Calculated properties

Crystal  System  Functional  Remark  Result
InGaAs2  recoiling Ga atom, CuAu-ordered zinc blende structure, bonded to 4 As, 144-atom cell at 0 K, kicked along [-0.41 -1 -0.02], 41° from pointing at a bonded neighbour, on a line that passes 1.3 Å from the As atom 4.7 Å ahead, one trajectory after a recoil of 24.8 eV  r2SCAN molecular dynamics  -  distance of the primary knock-on atom (PKA) from its initial position at 652.86 fs 5.12 Å; distance of the primary knock-on atom (PKA) from its initial position at 975.36 fs 4.76 Å; distance of the primary knock-on atom (PKA) from its initial position at 1462.86 fs 5.86 Å
HfO2  recoil event initiated on the oxygen sublattice, baddeleyite, monoclinic, a < b < c, β = 99°, PKA with 3 Hf nearest bonded neighbours, 192 atoms, 0 K, PKA [0.28 -0.91 -1], angle to a bonded-neighbour direction 45°, impact parameter 0.3 Å relative to the O atom 2.5 Å ahead, ER = 39.1 eV, single trajectory  r2SCAN molecular dynamics  the pseudopotentials are a few % off in the closest collision  distance of the primary knock-on atom (PKA) from its initial position at 2.59 fs 0.56 Å; distance of the primary knock-on atom (PKA) from its initial position at 3.64 fs 0.77 Å; distance of the primary knock-on atom (PKA) from its initial position at 5.83 fs 1.18 Å; distance of the primary knock-on atom (PKA) from its initial position at 8.3 fs 1.57 Å; distance of the primary knock-on atom (PKA) from its initial position at 12.83 fs 2.02 Å; distance of the primary knock-on atom (PKA) from its initial position at 19 fs 2.24 Å
ZnGaInO4  recoil event initiated on the oxygen sublattice, layered, ordered Ga/Zn sites, lattice constants b < a < c, 1 Ga + 3 In neighbours, 182 atoms, T = 0 K, PKA direction [-0.05 1 0.05], 39° from the nearest bond direction, impact parameter 0.5 Å on the O atom 3.3 Å along the path, single run with E_PKA = 15.7 eV  r2SCAN molecular dynamics  may be off, as a trajectory didn't conserve energy well  distance of the primary knock-on atom (PKA) from its initial position at 314.46 fs 4.14 Å
AlF3  recoil event initiated on the aluminum sublattice, α-AlF3, CN = 6 (F), 176 atoms, 0 K, knock-on along the Miller–Bravais direction [-0.28 1 -0.72 -0.28], 24° from the closest bond, miss distance 0.8 Å to the F atom 1.6 Å in front, one MD run with 74 eV PKA energy  r2SCAN molecular dynamics  -  distance of the primary knock-on atom (PKA) from its initial position at 404.85 fs 3.37 Å